First-principles data

Task: estimate the r²SCAN result for a (211)-oriented surface of PrAg2In (Fm-3m).
Answer: γ_surf 1.1 J m-2

Q: What does strained cells' levels (r²SCAN, without spin-orbit coupling) give for MgHg2Cd2Te5 (I-4m2)?
A: The deformation potential constant E_1 for electrons is 4.8 eV.